DFT results

| Formula | Symmetry | Functional | Δn | Refractive index |
|---|---|---|---|---|
| rhombohedral CaSiB2O6 | R-3 | HSE06, of the electrons alone, at long wavelengths | 0.090 | 1.699 |
| orthorhombic NaTe | Cmcm | r2SCAN, of the electrons alone, at long wavelengths | 1.138 | 2.657 |